First-principles data

| crystal | symmetry | functional | result |
|---|---|---|---|
| NiMnF<sub>4</sub> | P2<sub>1</sub>2<sub>1</sub>2, no. 18 | r²SCAN+U | magnetic moment 0.0 μB/atom |
| Pb<sub>2</sub>CuF<sub>6</sub> | I4/mmm, no. 139 | r2SCAN meta-GGA | volume 14 Å³/atom |
| Rb<sub>2</sub>AuTl | Cmcm, no. 63 | HSE06 hybrid DFT | calculated band gap 0.0 eV |
| PBrCl<sub>2</sub> | P-1, no. 2 | r²SCAN+D4 | formation energy -0.7 eV/atom |